DFT results

At the r2SCAN meta-GGA level, Ti<sub>5</sub>TaC<sub>6</sub> [C2/m] shows a ΔH<sub>f</sub> of -1.0 eV/atom.